Computed values

According to PET-MAD-S 1.6+D3(BJ) (machine-learned potential), YSc<sub>4</sub>N<sub>5</sub> in I4/m, tetragonal has a bulk modulus B<sub>0</sub> of 186 GPa.
At the rVV10 level, Sn<sub>4</sub>PtS<sub>3</sub>Se<sub>7</sub> in Cm, monoclinic shows a bulk modulus B<sub>0</sub> of 37 GPa.
According to DFT (PBEsol), FeAuSb<sub>4</sub> in P2/m, monoclinic has a bulk modulus B<sub>0</sub> of 97 GPa.
According to PET-OMat-S (machine-learned potential), CuSn2 in Fm-3m has a bulk modulus B<sub>0</sub> of 66 GPa.
According to PET-OMAD-S (machine-learned potential), K2SrCr2O8 in R-3m has a bulk modulus B<sub>0</sub> of 41 GPa.
According to MACE-MPA-0 (machine-learned potential), LaCeInGe<sub>2</sub> in Cmmm, orthorhombic has a bulk modulus B<sub>0</sub> of 60 GPa.
At the PET-MAD-S 1.6+D3(BJ) (machine-learned potential) level, ThCs2I6 in P-3m1 shows a bulk modulus B<sub>0</sub> of 11 GPa.
At the DFT (r2SCAN) level, Ti5MoMn6 in Immm shows a bulk modulus B<sub>0</sub> of 210 GPa.